DFT results

transition-state theory on rev-vdW-DF2//r²SCAN+rVV10 predicts that the reaction Mo(CO)6 → Mo(CO)5* + CO* at a full inhibitor layer of hexafluoroacetylacetone (enol) (bound by Hhfac → C5HO2F6* + ½ H2; 2.6 per nm²), less one molecule per cell, on bare Mo(110) (1.54 nm² cell, gas at 10 Pa) (remark: not checked against measurements; from a constrained structure, not a true saddle; the top may be a constrained point on the way into the layer; with estimated vibrations) has a base-10 logarithm of the per-site net rate in s⁻¹ at 150 °C, assuming no competing reactions of 0.6, a base-10 logarithm of the per-site net rate in s⁻¹ at 250 °C, assuming no competing reactions of -0.1 and a base-10 logarithm of the per-site net rate in s⁻¹ at 350 °C, assuming no competing reactions of -0.6.
rev-vdW-DF2//r²SCAN+rVV10 predicts that HfCl4 adsorbed on a full inhibitor layer of imidazole (bound by imidazole + OH* → C3H3N2* + H2O; 3.3 per nm²) on amorphous HfO2 with 6.7 OH per nm² (1.19 nm² cell) (remark: not checked against measurements; one patch of a glass that a learned potential made) has a ΔE_ads for the molecularly adsorbed state (negative = stable) of -1.91 eV.
r²SCAN+rVV10 predicts that the reaction Cu(dmap)2 → Cu(dmap)* + dmap* (Cu(dmap)2 = bis(1-dimethylamino-2-propoxo)copper) on bare TiN(100) (1.78 nm² cell) (remark: this method missed its lab check on barriers; a higher saddle may lie on the way; a lower path may exist; a structure isn't fully relaxed) has an E_TS relative to the separated reactants of -3.61 eV.
transition-state theory on rev-vdW-DF2//r²SCAN+rVV10 predicts that tetrakis(dimethylamido)hafnium adsorbed on a full inhibitor layer of 1,2-ethanedithiol (bound by ethanedithiol + NH2* → C2H5S2* + NH3; 3.4 per nm²) on amorphous Si3N4 with surface densities of 4.3 NH2 and 4.3 NH per nm² (1.16 nm² surface unit cell, gas-phase pressure of 10 Pa) (remark: not checked against measurements; one patch of a glass that a learned potential made; the reference layer relaxed to a lower form; the slab has a lower form; with estimated vibrations) has a common logarithm of the fraction of sites occupied by the intact molecule at equilibrium at 250 °C, disregarding reactions of -9.3.